Simulation summary

According to r2SCAN+rVV10, triclinic C11H16ClNO3 (P-1, triclinic) has a magnitude of the Cl quadrupole coupling constant of 4.67 MHz and a highest NQR transition frequency for Cl of 2.65 MHz.
According to r2SCAN meta-GGA, monoclinic Ba2 Ge2 Sr1 (C2/c, monoclinic) has a magnitude of the Sr quadrupole coupling constant of 34.7 MHz, a highest NQR transition frequency for Sr of 5.32 MHz, an EFG tensor eigenvalue Vzz for Ge of 8.42 ×10²¹ V/m², a (Vxx − Vyy)/Vzz at the Ge site of 0.93, a magnitude of the Ge quadrupole coupling constant of 39.9 MHz and a highest NQR transition frequency for Ge of 6.16 MHz.